* Ga2PdRhTi2 (P-6m2): PET-OMAD-S (machine-learned potential) bulk elastic modulus 155 GPa
* Rb4S4SeTe (Cm): r2SCAN lowest zone-centre optic mode frequency (negative when imaginary) 44.98 cm⁻¹
* Cd2Pb2S3Te (Cm), uniaxial strain ε = +1.6% along [010]: LDA (remark: doubtful: it relaxed to a cell whose proportions differ from the given one's by over 8%) atomic volume 24.0 Å³/atom
* Al2InMn (I4/mmm): PBEsol atomic volume 15.6 Å³/atom
* Co4Nb3Si4Ta (P-43m): HSE06 theoretical density 7.766 g/cm^3, mean nearest-neighbor separation 2.410 Å, lattice parameter a 5.569 Å, mean nearest-neighbour (NN) distance of niobium for a coordination number of 4 2.410 Å, mean nearest-neighbour (NN) distance of tantalum for a coordination number of 4 2.415 Å
* germanium telluride (GeTe) (Pnma): rVV10 E_form -0.11 eV atom⁻¹ [experiment: GeTe (R3m): formation enthalpy = -7.8 kcal/mol (298 K)]
* BiBrCa2 (R-3m), uniaxial strain ε = +2% along [0001]: PBEsol lowest zone-centre optic mode frequency (negative when imaginary) 40.29 cm⁻¹
* KNa2RbS3SeZr (Cm): LDA E_form -1.34 eV atom⁻¹